Simulation summary

Q: What does r2SCAN give for an H atom (neighbours Ga at 1.65 Å (which has 3 O), Zn at 1.71 Å (3 O); nearest O at 2.62 and 2.77 Å) at an O vacancy holding one H (charge +1; as H on metal; the missing O was bonded to 1 In, 1 Ga and 2 Zn; nearest metals Ga at 1.9 Å, Zn at 2.1 Å, Zn at 2.5 Å, In at 2.6 Å and Ga at 3.5 Å) in a-InGaZnO4 obtained at a quenching rate of 3 K ps⁻¹ (remark: such values missed their lab check, which had only other elements; a learned potential made the glass)?
A: The ²H quadrupole coupling constant C_Q is 0.075 MHz and the asymmetry parameter of the nuclear quadrupole interaction is 0.30.